Simulation summary

Compound; Case; Functional; Remark; σ_Bader(H) [e/nm²]
junction of two bcc W(110) electrodes separated by H at 12.3 atoms per nm²; bottom-to-top order, close-packed directions parallel; DFT-r2SCAN; "an idealized interface; a lower structure may exist"; -5.3
the L12 Al3Sc(111) / 8.1 H atoms per nm² / L12 Al3Sc(111) junction; listed from the bottom up, close-packed rows parallel, the two leads aligned; DFT-r2SCAN; "an idealized interface; a lower structure may exist"; -7.9